First-principles data

We ran DFT-HSE06 on Rh₃LaSi₂ [Imma, orthorhombic] (relaxed using the r2SCAN functional, c the shortest axis and b the longest) and found that its mean Fermi velocity is 6.69 ×10⁵ m/s.

When polar orthorhombic (Pca21) ZrO₂ with 12.5% Ge on the cation sites, the dopants clustered on neighbouring sites (relaxed lattice, Zr₂₈Ge₄O₆₄ simulation cell) is calculated with DFT-r2SCAN (remark: not checked against measurements; uncertain, as one strain is very soft), the Hill bulk modulus is 184 GPa and the Hill shear modulus is 82 GPa.